Computed values

Task: estimate the r²SCAN result for strontium lanthanum copper oxide (Sr<sub>5</sub>La<sub>7</sub>Cu<sub>12</sub>O<sub>36</sub>) (P-42m).
Answer: volume 11.3 Å³ per atom

Task: estimate the r²SCAN result for zirconium niobium silicide (Zr<sub>2</sub>Nb<sub>3</sub>Si<sub>3</sub>) (P6<sub>3</sub>/mcm).
Answer: volume 17.4 Å³ per atom

Task: estimate the r²SCAN result for orthorhombic SmCo₂Ni₂Sb (Cmmm).
Answer: volume 16.0 Å³ per atom

Task: estimate the r2SCAN+rVV10 result for YCuOSe (P4/nmm).
Answer: volume 16.1 Å³ per atom